Au(111) (clean surface), ordered monolayer of the alkyne C14H26 (R-C≡CH → RCC* + ½ H2, R = dodecyl), molecules packed at 3.92 per nm², 2 to a cell by optB88-vdW on rev-vdW-DF2 geometries (remark: not checked against measurements; noisy by about 0.05 eV; without the herringbone reconstruction) => work function of the bare surface 5.51 eV
Nb(110) (clean surface), ordered monolayer of the carboxylic acid C11H5F17O2 (R-COOH → RCOO* + ½ H2, R = 1H,1H,2H,2H-perfluorodecyl), molecules packed at 3.26 per nm², 1 to a cell by r2SCAN+rVV10 on rev-vdW-DF2 geometries (remark: not checked against measurements) => work function of the bare surface 4.67 eV
Al(111) (clean surface), ordered monolayer of the carboxylic acid C7HF5O2 (R-COOH → RCOO* + ½ H2, R = pentafluorophenyl), molecules packed at 3.63 per nm², 2 to a cell by optB88-vdW on rev-vdW-DF2 geometries (remark: not checked against measurements; noisy by about 0.05 eV) => work function of the bare surface 4.21 eV
unpassivated (001) face of β-Mo2N, ordered monolayer of the amine C18H39N (R-NH2 → RNH2*, R = octadecyl), molecules packed at 5.54 per nm², 1 to a cell by BEEF-vdW on rev-vdW-DF2 geometries (remark: not checked against measurements; r2SCAN+rVV10's magnetism here may be an artefact) => work function of the bare surface 4.06 eV
Pt(111) (clean surface), ordered monolayer of the carboxylic acid C11H5F17O2 (R-COOH → RCOO* + ½ H2, R = 1H,1H,2H,2H-perfluorodecyl), molecules packed at 2.5 per nm², 1 to a cell by optB88-vdW on rev-vdW-DF2 geometries (remark: not checked against measurements; noisy by about 0.05 eV) => work function of the bare surface 6.00 eV
Ti(0001) (clean surface), ordered monolayer of the amine C12H27N (R-NH2 → RNH2*, R = dodecyl), molecules packed at 5.39 per nm², 2 to a cell by BEEF-vdW on rev-vdW-DF2 geometries (remark: not checked against measurements; r2SCAN+rVV10's magnetism here may be an artefact) => work function of the bare surface 4.53 eV
Ni(111) (clean surface), ordered monolayer of the phosphonic acid C10H6F17O3P (R-PO(OH)2 → RPO3H* + ½ H2, R = 1H,1H,2H,2H-perfluorodecyl), molecules packed at 3.21 per nm², 1 to a cell by optB88-vdW on rev-vdW-DF2 geometries (remark: not checked against measurements; noisy by about 0.05 eV) => work function of the bare surface 5.38 eV
uncoated W2N(001) in the tetragonal β-Mo2N structure type, ordered monolayer of the thiol C8H18S (R-SH → RS* + ½ H2, R = octyl), molecules packed at 3.64 per nm², 2 to a cell by optB88-vdW on rev-vdW-DF2 geometries (remark: not checked against measurements; noisy by about 0.05 eV) => work function of the bare surface 4.23 eV
Ag(111) (clean surface), ordered monolayer of the alkyne C20H38 (R-C≡CH → RCC* + ½ H2, R = octadecyl), molecules packed at 3.97 per nm², 2 to a cell by optB88-vdW on rev-vdW-DF2 geometries (remark: not checked against measurements; noisy by about 0.05 eV) => work function of the bare surface 4.80 eV
Ru(10-10) (clean surface), ordered monolayer of the amine C6H7N (R-NH2 → RNH2*, R = phenyl), molecules packed at 4.36 per nm², 2 to a cell by optB88-vdW on rev-vdW-DF2 geometries (remark: not checked against measurements; noisy by about 0.05 eV) => work function of the bare surface 5.05 eV
clean RuO2(110), ordered monolayer of the alcohol C8H18O (R-OH → RO* + H*, R = octyl, H* on a surface anion), molecules packed at 3.4 per nm², 2 to a cell by rev-vdW-DF2 (remark: not checked against measurements; r2SCAN+rVV10's magnetism here may be an artefact) => work function of the bare surface 5.68 eV
Ir(111) (clean surface), ordered monolayer of the thiol C11H24OS (R-SH → RS* + ½ H2, R = 11-hydroxyundecyl), molecules packed at 3.93 per nm², 1 to a cell by r2SCAN+rVV10 on rev-vdW-DF2 geometries (remark: not checked against measurements) => work function of the bare surface 5.63 eV
Ta(110) (clean surface), ordered monolayer of the carboxylic acid C12H22O2 (R-COOH → RCOO* + ½ H2, R = undec-10-enyl), molecules packed at 4.35 per nm², 1 to a cell by BEEF-vdW on rev-vdW-DF2 geometries (remark: not checked against measurements) => work function of the bare surface 5.01 eV
Co(0001) (clean surface), ordered monolayer of the thiol C11H25NS (R-SH → RS* + ½ H2, R = 11-aminoundecyl), molecules packed at 3.81 per nm², 1 to a cell by optB88-vdW on rev-vdW-DF2 geometries (remark: not checked against measurements; noisy by about 0.05 eV) => work function of the bare surface 5.23 eV
Ta-terminated (0001) face of θ-TaN, ordered monolayer of the thiol C10H5F17S (R-SH → RS* + ½ H2, R = 1H,1H,2H,2H-perfluorodecyl), molecules packed at 2.69 per nm², 1 to a cell by BEEF-vdW on rev-vdW-DF2 geometries (remark: not checked against measurements) => work function of the bare surface 5.25 eV